Computed values

At the HSE06 on r2SCAN geometries level, a Zn atom (bonded to 3 O; to 4 O without the defect; 2.47 Å from the defect) at an O vacancy (charge 0; the missing O was bonded to 2 In and 1 Zn; nearest metals In at 2.1 Å, In at 2.2 Å, Zn at 2.5 Å, Zn at 2.8 Å and Zn at 3.6 Å) in amorphous InGaZnO4 of low density (4.75 g/cm³) (remark: such values missed their lab check; a learned potential made the glass) shows a QCC C_Q for Zn-67 of 58.3 MHz.